Formula, Case, Method, Remark, Result
SF6* on m-HfO2(001) fluorinated with 7.6 bridging F per nm², "intact molecule, surface coverage 0.95 nm^-2", r2SCAN+rVV10, "not checked against measurements; one of several forms of this termination; the surface is metastable, as it has a lower form", binding energy to the surface (negative if bound) -0.43 eV
SiHCl3(ads) on hex. MoSi2(10-11) (Si-term.), -, optB88-vdW//rev-vdW-DF2, the same calculation in rev-vdW-DF2 missed its lab check, "ΔE_ads (negative for stable adsorption) -0.52 eV; ΔE_form with HCl, SiH4 and H2 gases as the energy reference -3.02 eV"
NO/Mo(321) adsorption system, -, rev-vdW-DF2, "this method missed its lab check; some starts fell apart, so it may be short-lived", "ΔE_ads (negative for stable adsorption) -3.62 eV; ΔE_form with NH3, H2O and H2 gases as the energy reference 0.59 eV"
"NO adsorbed on hydroxylated anatase TiO2(001), with 4.7 terminal OH per nm²", "coverage 0.78 per nm², intact", r2SCAN+rVV10, not checked against measurements; the real surface's reconstruction is left out, binding energy to the surface (negative if bound) -0.30 eV